1. thermal ALD cycle Ni(PF3)4 → purge → Al(C2H5)3 → purge for NiAl on the Al/Ni-terminated (110) surface of NiAl, doses: 10 Pa for 2 s then 100 Pa for 10 s, with 5 s purges: a mean-field microkinetic model on rev-vdW-DF2 (worse than guessing on published processes) (remark: this model missed its lab check; no growth of NiAl, with solid C favoured; that may be false, as this functional puts deposition too far uphill; not yet steady) net GPC (Al, 200 °C) 0.00 atoms/nm², net GPC (Ni, 200 °C) 0.00 atoms/nm², net GPC (Al, 300 °C) 0.13 atoms/nm², net GPC (Ni, 300 °C) 0.00 atoms/nm²
2. thermal ALD of RhAl on Al/Rh-terminated RhAl(110) from [RhCl(PF3)2]2, then AlH3(N(CH3)3), doses: 10 Pa for 2 s then 100 Pa for 10 s, with 5 s purges: a mean-field microkinetic model on r2SCAN+rVV10//rev-vdW-DF2 (worse than guessing on published processes) (remark: this model missed its lab check; growth from the precursor alone may be false; no growth of RhAl, with solid C favoured; that may be false, as this functional puts deposition too far uphill; not yet steady) net GPC (Al, 100 °C) 0.031 atoms/nm², net GPC (Rh, 100 °C) 0.0051 atoms/nm²
3. three-step TiF4/Al(N(CH3)2)3/H2 thermal ALD process for Al3Ti on Al-terminated Al3Ti(110), doses: 10 Pa for 2 s then 100 Pa for 10 s then 100 Pa for 10 s, with 5 s purges: a mean-field microkinetic model on rev-vdW-DF2 (worse than guessing on published processes) (remark: this model missed its lab check; saturation is unsure, as dense layers rebuild the surface; self-limited growth, with solid TiC favoured; the outcome rests on a by-product's vapour pressure, which is very unsure) net GPC (Al, 300 °C) 2.8 atoms/nm², net GPC (Ti, 300 °C) 0.93 atoms/nm²
4. thermal atomic layer deposition of TiAl on the Al-terminated (110) surface of γ-TiAl with a TiCl4/Al(CH3)3/H2 pulse sequence, doses: 10 Pa for 2 s then 100 Pa for 10 s then 100 Pa for 10 s, with 5 s purges: a mean-field microkinetic model on RPBE//rev-vdW-DF2 (worse than guessing on published processes) (remark: this model missed its lab check; saturation is unsure, as dense layers rebuild the surface; etching; that may be false, as this functional puts deposition too far uphill; the amount may depend on the film's assumed reach; etching may be this functional's error) net GPC (Al, 200 °C) -5.6 atoms/nm², net GPC (Ti, 200 °C) -5.7 atoms/nm²
5. thermal ALD of RuAl on Al-terminated RuAl(100) from Ru3(CO)12, then Al(CH3)2Cl, then H2, doses: 10 Pa for 2 s then 100 Pa for 10 s then 100 Pa for 10 s, with 5 s purges: a mean-field microkinetic model on optB88-vdW//rev-vdW-DF2 (worse than guessing on published processes) (remark: this model missed its lab check; growth from the precursor alone may be false; the model has no sink for the precursor's carbon, so any that stays limits growth; no growth of RuAl, with solid C favoured; that may be false, as this functional puts deposition too far uphill; not yet steady) net GPC (Al, 200 °C) 0.026 atoms/nm², net GPC (Ru, 200 °C) 0.00 atoms/nm²
6. CoAl thermal ALD on Al/Co-terminated CoAl(110) using sequential CoH(PF3)4, Al(N(CH3)2)3 and H2 pulses, doses: 10 Pa for 2 s then 100 Pa for 10 s then 100 Pa for 10 s, with 5 s purges: a mean-field microkinetic model on optB88-vdW//rev-vdW-DF2 (worse than guessing on published processes) (remark: this model missed its lab check; growth from the precursor alone may be false; no growth of CoAl, with solid AlP favoured; that may be false, as this functional puts deposition too far uphill; not yet steady) net GPC (Al, 300 °C) 0.044 atoms/nm², net GPC (Co, 300 °C) 0.046 atoms/nm²